Simulation summary

We ran r2SCAN meta-GGA on the nitrogen interstitial in Co13Ir2 [P-1] and found that its E_bind (single N interstitial) is -1.02 eV, its change in cell volume induced by one extra nitrogen atom is 5.6 Å3 and its net cell magnetic moment change ΔM for one added N atom is -1.03 μ_B. When interstitial N in Sc2Tc3Si4 [P21/c] is calculated with r2SCAN meta-GGA (remark: with a doubt in its output), the E_bind (single N interstitial) is 0.10 eV. When interstitial N in Hf3Zr6O [Cmc21] is calculated with r2SCAN meta-GGA, the E_bind (single N interstitial) is 4.20 eV, the change in cell volume induced by one extra nitrogen atom is 3.6 Å3 and the net cell magnetic moment change ΔM for one added N atom is 0.00 μ_B. We ran r2SCAN meta-GGA on the nitrogen interstitial in Zr3NiAs2 [Pnma] and found that its E_bind (single N interstitial) is 2.58 eV, its change in cell volume induced by one extra nitrogen atom is 7.5 Å3 and its net cell magnetic moment change ΔM for one added N atom is 0.00 μ_B. When interstitial N in AgTaO3 [R-3c] is calculated with r2SCAN meta-GGA, the E_bind (single N interstitial) is -3.93 eV, the change in cell volume induced by one extra nitrogen atom is 5.9 Å3 and the net cell magnetic moment change ΔM for one added N atom is 1 μ_B. We ran DFT-LDA on the nitrogen interstitial in Ir3Si2 [P-3m1] and found that its E_bind (single N interstitial) is -2.61 eV, its change in cell volume induced by one extra nitrogen atom is 7.6 Å3 and its net cell magnetic moment change ΔM for one added N atom is 0.00 μ_B. When the nitrogen interstitial in Mg2As2O7·2H2O [P21/c] is calculated with r2SCAN meta-GGA (remark: with one O atom pushed out of its site, with the framework broken), the E_bind (single N interstitial) is -3.65 eV. When the nitrogen interstitial in MoNi2Rh [Pmm2] is calculated with r2SCAN meta-GGA, the E_bind (single N interstitial) is -0.25 eV, the change in cell volume induced by one extra nitrogen atom is 7.8 Å3 and the net cell magnetic moment change ΔM for one added N atom is 0.00 μ_B. When the nitrogen interstitial in Mg2Pt6B [P4/mmm] is calculated with r2SCAN meta-GGA, the E_bind (single N interstitial) is -1.68 eV, the change in cell volume induced by one extra nitrogen atom is 14.4 Å3 and the net cell magnetic moment change ΔM for one added N atom is 0.00 μ_B. When interstitial N in BaZnBiAs [I4/mmm] is calculated with r²SCAN+rVV10, the E_bind (single N interstitial) is -0.94 eV, the change in cell volume induced by one extra nitrogen atom is 14.7 Å3 and the net cell magnetic moment change ΔM for one added N atom is 0.00 μ_B. When the nitrogen interstitial in Mg2Ag5Sn [Pbam] is calculated with r2SCAN meta-GGA, the E_bind (single N interstitial) is -1.03 eV, the change in cell volume induced by one extra nitrogen atom is 8.4 Å3 and the net cell magnetic moment change ΔM for one added N atom is 0.00 μ_B. We ran r2SCAN meta-GGA on the nitrogen interstitial in CaNbB4 [P6/mmm] (remark: with the framework broken) and found that its E_bind (single N interstitial) is -1.33 eV.